DFT results

an extra Tl atom in amorphous SiO2, charge 0, mean over cells' lowest sites by PBEsol on r²SCAN geometries (remark: not checked against measurements; a learned potential made the glass) -> solution energy (against bulk Tl) 2.13 eV, solution energy (against a free Tl atom) -0.25 eV
EtSH adsorbed on α-cristobalite SiO2(101) with 4.9 single silanols per nm², molecular adsorbate, areal density 0.61 nm⁻² by CCSD(T)-corrected RPA+rSE//r²SCAN+rVV10 (remark: this method missed its lab check) -> adsorption energy (negative if bound) -0.55 eV